First-principles data

According to LDA, a sheet of TiS2 [C2/m] (1 layer) has a density of states N(E) averaged over approximately E_F ± 0.2 eV of 0.218 states/eV per atom.
According to HSE12, Cu1 Ga3 Gd1 [I4mm, no. 107] has a density of states N(E) averaged over approximately E_F ± 0.2 eV of 0.185 states/eV per atom, a DOS spin polarization near E_F of -14.25 % and a largest atomic spin magnetic moment of 7.141 μ_B.
According to r2SCAN, Nb1 Ru2 Zr1(110) surface [Fm-3m, no. 225] (9.0 Å thick film) (remark: doubtful) has a density of states N(E) averaged over approximately E_F ± 0.2 eV of 0.564 states/eV per atom.
According to r²SCAN+rVV10, the (100) surface of TaRhNiZn [I-4m2] (5.8 Å film) has a density of states N(E) averaged over approximately E_F ± 0.2 eV of 0.692 states/eV per atom.
According to r2SCAN, Ag1 Pt3 [R-3m, no. 166] has a density of states N(E) averaged over approximately E_F ± 0.2 eV of 1.089 states/eV per atom and a Fermi-surface average of v_F of 4.184 10⁵ m/s.
At the r2SCAN level, ordered Hf0.25Zr0.75N(110) surface [P4/mmm, no. 123] (4.5 Å thick film) (remark: doubtful) shows a density of states N(E) averaged over approximately E_F ± 0.2 eV of 0.380 states/eV per atom.
According to HSE06, Au1 Ru1 Ti2(110) surface [P4/mmm, no. 123] (6.4 Å thick film) has a density of states N(E) averaged over approximately E_F ± 0.2 eV of 0.592 states/eV per atom.
At the OFR2 level, Ca2 Ga1 Ir2 [Immm, no. 71] shows a density of states N(E) averaged over approximately E_F ± 0.2 eV of 0.425 states/eV per atom.
At the HSE06 level, C3 Nb3 Zr1(11-20) surface [R3m, no. 160] (6.3 Å thick film) shows a density of states N(E) averaged over approximately E_F ± 0.2 eV of 0.541 states/eV per atom.
At the r2SCAN level, Ag3 Au8(100) surface [C2/m, no. 12] (4.4 Å thick film) shows a density of states N(E) averaged over approximately E_F ± 0.2 eV of 0.270 states/eV per atom.
According to PBEsol, Ca1 Sc1 Se2(100) surface [P4/nmm, no. 129] (9.9 Å thick film) (remark: doubtful) has a density of states N(E) averaged over approximately E_F ± 0.2 eV of 0.585 states/eV per atom.
According to HSE06, Hf2 Si2 Ta1 Zr1(110) surface [Fmm2, no. 42] (8.9 Å thick film) has a density of states N(E) averaged over approximately E_F ± 0.2 eV of 0.657 states/eV per atom.
According to r2SCAN, Pt1 Ta8 [I4/mmm, no. 139] has a density of states N(E) averaged over approximately E_F ± 0.2 eV of 0.672 states/eV per atom.
At the WC level, ZrTi2Nb6 [C2/m] shows a density of states N(E) averaged over approximately E_F ± 0.2 eV of 1.660 states/eV per atom.
According to r2SCAN, a slab cut parallel to the (101) plane of Ga1 Pt1 Si1 (around 10 Å in thickness, indices relative to the ordered structure's axes, outermost Ga exchanged for In) (remark: doubtful) has a density of states N(E) averaged over approximately E_F ± 0.2 eV of 0.434 states/eV per atom.
At the r2SCAN level, In5 La6 Zn1(100) surface [Cmmm, no. 65] (8.2 Å thick film) shows a density of states N(E) averaged over approximately E_F ± 0.2 eV of 1.140 states/eV per atom.
At the HSE06 level, the (001) surface of MgY2 [Cmcm] (5.4 Å film) shows a density of states N(E) averaged over approximately E_F ± 0.2 eV of 0.949 states/eV per atom.
At the LDA level, Mg2 Sn2 Sr1 [P4/nmm, no. 129] shows a density of states N(E) averaged over approximately E_F ± 0.2 eV of 0.202 states/eV per atom.
According to PBEsol, Al4 Ru5 W1(110) surface [P4/mmm, no. 123] (8.4 Å thick film) has a density of states N(E) averaged over approximately E_F ± 0.2 eV of 0.848 states/eV per atom.
At the r2SCAN level, Hf1 Nb2 Si2(100) surface [P4/mbm, no. 127] (3.4 Å thick film) shows a density of states N(E) averaged over approximately E_F ± 0.2 eV of 1.430 states/eV per atom.
At the PBEsol level, AuHf [P4/nmm] shows a density of states N(E) averaged over approximately E_F ± 0.2 eV of 0.496 states/eV per atom and a Fermi-surface average of v_F of 5.004 10⁵ m/s.
At the PBEsol level, As1 Ba1 Sc1(101) surface [P4/nmm, no. 129] (7.9 Å thick film) shows a density of states N(E) averaged over approximately E_F ± 0.2 eV of 1.347 states/eV per atom.
At the PBEsol level, Pd1 Pt5 Zn4(101) surface [P4/mmm, no. 123] (11.1 Å thick film) shows a density of states N(E) averaged over approximately E_F ± 0.2 eV of 0.504 states/eV per atom.
At the PBEsol level, Ir1 Si2 Ti2 [P4/mbm, no. 127] shows a density of states N(E) averaged over approximately E_F ± 0.2 eV of 0.522 states/eV per atom, a G_VRH of 124.6 GPa, a modulus of elasticity (Hill average) of 308.2 GPa, a C11 of 392.9 GPa, a C12 of 152.7 GPa and a C13 of 109.0 GPa.